Calculated properties

DD-r2SCANH gives C10H6Cl2N2S2 (P-1) (at 4 GPa) a computed minimum direct band gap of 4.097 eV. HSE06 hybrid DFT predicts that In4Al3Sb7 (R3m) (-1.5% biaxial strain in the (0001) plane) has a computed minimum direct band gap of 0.915 eV, a strain energy E_s of 4.998 meV per atom and an average in-plane normal stress (+ tensile, − compressive) of -1.677 GPa. revTPSS predicts that ordered Sr2AsCl0.5Br0.5 (P-1) (at 6 GPa) has a computed minimum direct band gap of 0.210 eV. TASK gives As4Te5 (P2_1/m) (at 1 GPa) a computed minimum direct band gap of 1.328 eV. HSE06 hybrid DFT gives tetragonal scheelite BiVO4 (I4_1/a) (+1.6% biaxial strain in the (001) plane, other dimensions held) a computed minimum direct band gap of 3.577 eV, a harmonic average of the effective mass of holes over crystal directions of 1.105 m0, a strain energy E_s of 6.652 meV per atom and an average in-plane normal stress (+ tensile, − compressive) of 5.056 GPa. HSE06 hybrid DFT predicts that LaSc3As4Se4 (Pm) (+0.75% biaxial strain in the (010) plane) has a computed minimum direct band gap of 0.957 eV, a strain energy E_s of 0.703 meV per atom and an average in-plane normal stress (+ tensile, − compressive) of 1.029 GPa. r2SCAN meta-GGA gives Au2Cr2O7 (C2/m) (remark: doubtful: the gap is so narrow that the bands may be crossed or inverted) a computed minimum direct band gap of 0.150 eV. HSE06@PBE predicts that Cd2Sn2SiO8 (C2/m) (at 10 GPa) (remark: doubtful: the cells may differ in a second way, such as a distortion that only some of them made, so their differences needn't come from the stated change) has a computed minimum direct band gap of 2.721 eV. HSE06 hybrid DFT gives LiHg2AlSe4 (I-4) a computed minimum direct band gap of 1.858 eV and a harmonic average of the effective mass of holes over crystal directions of 0.402 m0. RS-DDH gives Sr3Sc2O6 (I4/mmm) a computed minimum direct band gap of 4.749 eV. r2SCAN meta-GGA gives NaZrPO5 (C2/c) a computed minimum direct band gap of 4.678 eV. r2SCANh gives CF4 (Cmc2_1) (at 2 GPa) a computed minimum direct band gap of 11.79 eV. DD-r2SCANH gives C14H8Se2 (P21/c) a computed minimum direct band gap of 4.355 eV. DD-PBE0 predicts that GaAl4As2Sb3 (I-4m2) has a computed minimum direct band gap of 1.392 eV. HSE06 hybrid DFT predicts that ordered SnS0.2Se0.6Te0.2 (I4mm) (at 1.5 GPa) (remark: doubtful: the gap is so narrow that the bands may be crossed or inverted) has a computed minimum direct band gap of 0.159 eV. DD-RSH-CAM predicts that SrGeF6 (Fm-3m) has a computed minimum direct band gap of 14.21 eV.